Simulation summary

monoclinic HfO2 [P21/c], W on Hf's site, charge 0, spin 1, about C1 symmetry, nucleus: Hf with 7 O at 2.04 to 2.25 Å, 3.4 Å from the atom with the most spin by HSE06 (remark: hardly checked against measurements for such a metal; the isotropic part lacks core polarization) -> ¹⁷⁷Hf principal hyperfine coupling constant (smallest in magnitude) 5.65 MHz, intermediate-magnitude principal value of the ¹⁷⁷Hf hyperfine tensor 5.97 MHz, largest-magnitude principal value of the ¹⁷⁷Hf hyperfine tensor 6.48 MHz
HfSiO4 [I41/amd], vacancy of Si, charge 0, spin 1, about C1 symmetry, nucleus: Hf with 8 O at 2.01 to 2.39 Å, 3.32 Å from the atom with the most spin by HSE06 (remark: a lower, rearranged state exists; the state is in doubt; the isotropic part lacks core polarization) -> ¹⁷⁷Hf principal hyperfine coupling constant (smallest in magnitude) 3.82 MHz, intermediate-magnitude principal value of the ¹⁷⁷Hf hyperfine tensor 3.97 MHz, largest-magnitude principal value of the ¹⁷⁷Hf hyperfine tensor 8.24 MHz